Computed values

When orthorhombic SrAg2Tl in Pmma is calculated with isotropic Eliashberg theory in PBEsol, the superconducting temperature by isotropic Eliashberg theory is 0.0 K.
We ran isotropic Eliashberg theory in PBEsol on cubic ScHfRu2 in Fm-3m and found that its superconducting temperature by isotropic Eliashberg theory is 0.0 K.